Formula  Space group  Case  Functional  Result
MoMnTa8  P-1  pressure: 7.5 GPa  PBEsol  frequency of the lowest Γ-point optical mode (negative values denote imaginary frequencies) 113.7 cm^-1
Mg3N2  P63/mmc  biaxially strained by -1.5% in the (0001) plane  PBEsol  frequency of the lowest Γ-point optical mode (negative values denote imaginary frequencies) 135.5 cm^-1
Zn2PdLaCa  Imm2  biaxially strained by +2.4% in the (100) plane  HSEsol  frequency of the lowest Γ-point optical mode (negative values denote imaginary frequencies) 72.65 cm^-1
Rh3La2Ge  R-3m  biaxially strained by -3% in the (0001) plane  HSE06  frequency of the lowest Γ-point optical mode (negative values denote imaginary frequencies) 73.10 cm^-1
double perovskite Ba2MgWO6  Fm-3m  -  PBEsol  frequency of the lowest Γ-point optical mode (negative values denote imaginary frequencies) 117.5 cm^-1; direction-averaged lattice contribution to the thermal conductivity at 300 K 6.222 W m-1 K-1; directionally averaged lattice thermal conductivity at 300 K without isotope scattering 6.293 W m-1 K-1
YInSc2N4  Cm  -  PBEsol  frequency of the lowest Γ-point optical mode (negative values denote imaginary frequencies) 121.7 cm^-1
hexagonal FeGe  P6/mmm  +3% (10-10) biaxial strain, out-of-plane dimension fixed  PBEsol  frequency of the lowest Γ-point optical mode (negative values denote imaginary frequencies) 120.6 cm^-1
Sc3Ag2LiO6  C2/m  -  MACE-MPA-0 (machine-learned potential)  frequency of the lowest Γ-point optical mode (negative values denote imaginary frequencies) 60.20 cm^-1